Calculated properties

Zr5FeSb3 in P63/mcm by r²SCAN → shear modulus 68.5 GPa, Young modulus 173 GPa, Poisson's ratio (μ) 0.26, theoretical density 7.76 g cm⁻³, bulk modulus 120 GPa, Ranganathan–Ostoja-Starzewski anisotropy index 0.11